* 4H-SiC, F-on-C substitution complexed with a missing Si atom (F$_{C}$–v$_{Si}$), 4H polytype, charge 0, spin 1/2, on the hexagonal site of C and the quasi-cubic site of Si, about C1 symmetry, nucleus: C with 3 Si at 1.78 to 1.80 Å, 3.34 Å from the atom with the most spin: DD-PBE0 on HSE06 geometries isotropic HFCC for ¹³C 41.5 MHz, dipolar ¹³C hyperfine coupling constant T (A∥ = a$_{iso}$ + 2T) 17.6 MHz, atomic spin population (Voronoi partitioning) 0.192 electrons